Calculated properties

1. a free-standing (001) film of 8 cation layers cut from monoclinic (P21/c) HfO2, with 2 H2O taken up on each face per 26 Å² cell: HSE06 on r2SCAN+rVV10 geometries (remark: the same calculation in r2SCAN+rVV10 missed its lab check) specific surface energy (mean of both faces, relative to the crystal and free H2O at 0 K) 0.03 J/m2, energy of adsorption on the initially bare film, per H<sub>2</sub>O (negative when energetically favoured) -1.306 eV
2. a free-standing (101) film of 4 cation layers cut from polar orthorhombic (Pca21) ZrO2, polar axis c, 1×2 cell, with 1 × (O²⁻ added on the positive face and O²⁻ taken off on the negative face) per 74 Å² cell: one-shot HSE06 on r2SCAN+rVV10 orbitals and geometries (remark: not checked against measurements; it may have no barrier to the lower form; only metastable) specific surface energy (mean of both faces) 1.59 J/m2, ΔE vs. bulk monoclinic (P21/c) 979.9 meV per cation, formation energy per surface charge pair, referenced to the bare film (negative values are favorable) -0.321 eV, IP − IP_bare (each from the bulk valence band edge and averaged over both faces) 0.53 eV
3. free-standing (010) slab of polar orthorhombic (Pca21) Hf<sub>0.5</sub>Zr<sub>0.5</sub>O<sub>2</sub> with 3 cation layers, bare faces, alternately stacked Hf and Zr planes, polar direction parallel to c: LDA on r2SCAN+rVV10 geometries (remark: not checked against measurements; it may have no barrier to the lower form; only metastable) specific surface energy (mean of both faces) 2.40 J/m2, ΔE vs. bulk monoclinic (P21/c) 1371.7 meV per cation, magnitude of the vacuum potential step across the slab 0.18 eV